Q: What does DD-PBE0 give for F_O in a-In2O3 (average over sites) (remark: a learned potential made the glass; not checked against measurements; the sites that gave a value needn't be typical)?
A: The reaction energy for filling the oxygen vacancy with ½F2 (charge state 0 → +1, Fermi level at the CBM, negative if favorable) is -4.48 eV and the reaction energy for filling the oxygen vacancy with ½F2 (charge state +2 → +1, Fermi level at the CBM, negative if favorable) is -4.18 eV.

Q: What does DD-PBE0 give for F on O's site in amorphous In-Ga-Zn oxide (In:Ga:Zn = 10:1:1) (at an O site originally bonded to In at 2.01 Å, In at 2.12 Å, In at 2.14 Å) (remark: a learned potential made the glass; not checked against measurements; one site in one model)?
A: The reaction energy for filling the oxygen vacancy with ½F2 (charge state 0 → +1, Fermi level at the CBM, negative if favorable) is -3.74 eV and the reaction energy for filling the oxygen vacancy with ½F2 (charge state +2 → +1, Fermi level at the CBM, negative if favorable) is -4.63 eV.

Task: estimate the hybrid DFT (HSE06) result for F_O in amorphous In-Ga oxide (In:Ga = 3:1) (O site originally coordinated by two Ga at 1.93 and 1.93 Å and one In at 2.13 Å) (remark: a learned potential made the glass; not checked against measurements; one site in one model).
Answer: reaction energy for filling the oxygen vacancy with ½F2 (charge state 0 → +1, Fermi level at the CBM, negative if favorable) -4.51 eV and reaction energy for filling the oxygen vacancy with ½F2 (charge state +2 → +1, Fermi level at the CBM, negative if favorable) -3.41 eV

Task: estimate the DFT (r2SCAN) result for F_O in amorphous In-Ga oxide (In:Ga = 1:5) (on a threefold-coordinated O site with Ga neighbors at 1.84, 1.90 and 1.98 Å in the pristine host) (remark: a learned potential made the glass; not checked against measurements; one site in one model).
Answer: reaction energy for filling the oxygen vacancy with ½F2 (charge state 0 → +1, Fermi level at the CBM, negative if favorable) -4.44 eV and reaction energy for filling the oxygen vacancy with ½F2 (charge state +2 → +1, Fermi level at the CBM, negative if favorable) -4.37 eV